Computed values

r²SCAN run on VB3 [#38] finished: 11 component of the elastic stiffness tensor in Voigt notation = 553 GPa, 12 component of the elastic stiffness tensor in Voigt notation = 110 GPa, 13 component of the elastic stiffness tensor in Voigt notation = 100 GPa, 22 component of the elastic stiffness tensor in Voigt notation = 694 GPa, 23 component of the elastic stiffness tensor in Voigt notation = 109 GPa, 33 component of the elastic stiffness tensor in Voigt notation = 706 GPa
r²SCAN run on LaNiRhGaSb [#129] finished: magnitude of CQ(Ga) = 25.9 MHz, highest ν_NQR(Ga) = 12.9 MHz, principal EFG component Vzz at the Sb site = 4.67 ×10²¹ V/m², asymmetry parameter η of the Sb EFG tensor = 0.00, magnitude of CQ(Sb) = 61.3 MHz, highest ν_NQR(Sb) = 18.4 MHz
r2SCAN+rVV10 shifted to the HSE06 gap run on C14H12BrF3O2 [#4] finished: absorption threshold for vertical transitions at α = 1 μm⁻¹ = 5.04 eV, computed offset of the absorption onset above the band gap = 0.02 eV, absorption threshold for vertical transitions at α = 10 μm⁻¹ = 5.08 eV, direct optical absorption coefficient α at λ = 589 nm = 0.00 per μm, ideal PCE at 0.5 μm absorber thickness (direct transitions only) = 0.0 %
r2SCAN shifted to the HSE06 gap run on SrAgCdF6 [C2] finished: long-wavelength limit of the optical refractive index n∞ = 1.53, high-frequency dielectric constant = 2.34, index of refraction at 589 nm = 1.55, optical birefringence (λ → ∞) = 0.115, Δn(589 nm) = 0.135, Vd = 28
HSE run on CsRbCu2F8 [I-4] finished: computed minimum vertical gap between the valence and conduction bands = 3.93 eV, computed SOC-corrected band gap = 3.90 eV
r²SCAN run on AuRu(PO4)2 [#2] finished: 11 component of the elastic stiffness tensor in Voigt notation = 133 GPa, 12 component of the elastic stiffness tensor in Voigt notation = 59.6 GPa, 13 component of the elastic stiffness tensor in Voigt notation = 49.2 GPa, 22 component of the elastic stiffness tensor in Voigt notation = 166 GPa, 23 component of the elastic stiffness tensor in Voigt notation = 59.9 GPa, 33 component of the elastic stiffness tensor in Voigt notation = 101 GPa
r²SCAN run on Sc3ZrNi4 [#166] (remark: metallic, and in good metals electrons carry most of the heat) finished: Pugh's ductility index (B/G) = 2.54, longitudinal speed of sound = 5.58 km s⁻¹, transverse sound velocity = 2.84 km s⁻¹, Debye-averaged speed of sound = 3.18 km s⁻¹, Debye temperature TD = 377 K, theoretical minimum κL = 0.99 W m-1 K-1
r²SCAN run on Fe3Zn4 [#176] finished: ⟨q_Bader⟩(Fe) = 0.07 e, ⟨q_Bader⟩(Zn) = -0.05 e
r2SCAN+rVV10 run on Mn3AlTe6 [#6] finished: magnetization M = 1.20 μB/atom
r²SCAN run on Sc4SnBiN2 [#187] finished: density of states at the Fermi energy = 0.51 per eV per atom
r²SCAN run on Ca8Rh2Ir [Cm] finished: principal EFG component Vzz at the Rh site = -6.12 ×10²¹ V/m², asymmetry parameter η of the Rh EFG tensor = 0.17
r²SCAN run on Mg4Rh5Ir [#123] finished: shortest Mg–Rh bond length = 2.65 Å, shortest Rh–Ir bond length = 2.67 Å
r2SCAN+rVV10 run on β-rhenium tetrachloride finished: 11 component of the elastic stiffness tensor in Voigt notation = 71.3 GPa, 12 component of the elastic stiffness tensor in Voigt notation = 8.9 GPa, 13 component of the elastic stiffness tensor in Voigt notation = 10.5 GPa, 22 component of the elastic stiffness tensor in Voigt notation = 23.9 GPa, 23 component of the elastic stiffness tensor in Voigt notation = 7.1 GPa, 33 component of the elastic stiffness tensor in Voigt notation = 26.7 GPa
r²SCAN run on Pd8AgAs2 [#8] finished: plasma frequency = 3.35 eV, square root of the mean-square Fermi velocity = 3.92 ×10⁵ m/s, interconnect figure of merit ρλ = 18.3 ×10⁻¹⁶ Ω m², smallest principal plasma frequency = 2.88 eV, maximum plasma frequency = 4.03 eV, product of resistivity and electron mean free path along the most favourable axis = 13.6 ×10⁻¹⁶ Ω m²
r²SCAN run on K4Ru(NO2)6 (potassium hexanitroruthenate(II)) [#148] finished: number of 2p electrons per oxygen atom in filled states = 4.5, occupied O 2p band center relative to the valence band maximum = -3.57 eV
r²SCAN run on SrVO3Cl [#62] finished: shortest V–O bond length = 1.61 Å, shortest Sr–O bond length = 2.57 Å, shortest O–Cl bond length = 2.99 Å
r²SCAN run on LaNi5Si2 [#71] finished: resistivity–mean free path product along the worst axis = 23.9 ×10⁻¹⁶ Ω m²
r²SCAN run on CuAgAu4 [C2/m] finished: ε2^inter(0.5 eV) = 48, ε2^inter(0.75 eV) = 28, ε2^inter(1 eV) = 12, ε2^inter(1.25 eV) = 5.3, ε2^inter(1.5 eV) = 2.8, ε2^inter(2 eV) = 3.8
r²SCAN run on WRu3 [#25] finished: ε2^inter(3 eV) = 31, ε2^inter(5 eV) = 14
r²SCAN run on SrRh2IrGa4 [#166] finished: ε2^inter(0.5 eV) = 26, ε2^inter(0.75 eV) = 36, ε2^inter(1 eV) = 25, ε2^inter(1.25 eV) = 19, ε2^inter(1.5 eV) = 15, ε2^inter(2 eV) = 18
r2SCAN+rVV10 run on CsTlSiSe2S [#12] finished: volume = 31.7 Å^3/atom
r2SCAN+U run on ZnMn2GaO6 [#1] finished: convex hull distance ΔE_hull = 56 meV/atom, crystallographic density Dx = 5.75 g/cm^3
r²SCAN run on Ca5ScMg6 [#71] finished: volume-specific absorption cross-section σ_abs/V of a small sphere in H₂O (400–700 nm) = 32 μm²/μm³, volume-specific absorption cross-section σ_abs/V of a small sphere in H₂O (700–1350 nm) = 7.6 μm²/μm³
r²SCAN run on Ag7Zn5Sn [#44] finished: volume-specific absorption cross-section σ_abs/V of a small sphere in H₂O (400–700 nm) = 10 μm²/μm³, volume-specific absorption cross-section σ_abs/V of a small sphere in H₂O (700–1350 nm) = 2.9 μm²/μm³